{"compound": "SnNbS2Se2", "space_group": "P-3m1", "system": "neutral interstitial S, 24-atom simulation cell, with respect to the elemental phases", "method": "r²SCAN+D3(BJ)+SOC", "energy of formation [eV]": 1.30}
{"compound": "CuAg2PO4", "space_group": "P1", "system": "neutral Cu-site vacancy, 32-atom simulation cell, with respect to the elemental phases", "method": "PBEsol", "remark": "doubtful: the cell isn't fully relaxed", "energy of formation [eV]": 0.61}
{"compound": "Pd4Sr3Sb4", "space_group": "Immm", "system": "neutral interstitial Pd, 33-atom simulation cell, with respect to the elemental phases", "method": "TM", "remark": "doubtful: it includes the strain energy of another functional's geometry", "energy of formation [eV]": 0.08}
{"compound": "AsP3", "space_group": "R3", "system": "neutral interstitial As, P-rich case, periodic cell with 36 atoms", "method": "LDA", "remark": "doubtful: it includes the strain energy of another functional's geometry", "energy of formation [eV]": 1.26}
{"compound": "Ti5Nb3C4", "space_group": "Cm", "system": "neutral Nb vacancy (site 2 of 2), 24-atom cell, from the pure elements", "method": "r²SCAN+rVV10", "energy of formation [eV]": 4.12}
{"compound": "SnV2O6", "space_group": "P-31m", "system": "neutral vanadium-site vacancy, 27-atom simulation cell, with respect to the elemental phases", "method": "PBEsol", "remark": "doubtful", "energy of formation [eV]": 4.14}
{"compound": "BiPd6Ti", "space_group": "P4/mmm", "system": "neutral antisite Ti on the Bi sublattice, 32-atom simulation cell, with respect to the elemental phases", "method": "HSE06", "remark": "doubtful: it includes the strain energy of another functional's geometry", "energy of formation [eV]": -1.21}
{"compound": "In3Sc3YN7", "space_group": "Cm", "system": "neutral In-site vacancy (site 1 of 3), 42-atom simulation cell, with respect to the elemental phases", "method": "HSE06", "remark": "doubtful: it includes the strain energy of another functional's geometry", "energy of formation [eV]": 6.22}